DFT results

## monoclinic silicon carbide in Cm, no. 8, (0 1 0) face, 5.9 Å slab
SevenNet-0 (machine-learned potential) results
surface energy: 0.30 J/m²
measured: SiC (phase not stated): mean surface energy 2.8 J/m² (ceramic)

## monoclinic AlGa6N7 in Cm, no. 8
DD-r²SCANH results
computed widest gap near the Fermi level: 3.863 eV
computed gap between filled and empty levels: 3.863 eV

## tetragonal Al2BInN4 in P-42m, no. 111, V_Al^{×} defect, 64-atom host supercell
r²SCAN+D4 results
net spin moment of the cell: 3 μB
largest spin moment on one atom: 0.409 μB

## rhombohedral AlO6Sc2V in R3, no. 146
SevenNet-0 (machine-learned potential) results
bulk modulus: 171 GPa

## orthorhombic Hg3MgSe2Te2 in Pmm2, no. 25, Cu_i^{×} defect, 32-atom host supercell
HSE06 results
computed widest gap near the Fermi level: 0.297 eV
computed gap between filled and empty levels: 0.000 eV

## Sb2AsS2 in C2/m, Al substituting for Sb (3-fold site), 1 in 12
r²SCAN+D3(BJ)-ATM+SOC results
remark: doubtful: it includes the strain energy of another functional's geometry
substitution energy: -0.18 eV

## orthorhombic Ag2Al3Cu7 in Imm2, no. 44, (0 1 0) face, 11.1 Å slab
HISS results
computed band gap: 0.00 eV

## 2H-silver, Li_Ag defect, dopant: Li, 2.78%
r²SCAN+SOC results
density of states within about 0.4 eV of the Fermi level: 0.267 states/eV per atom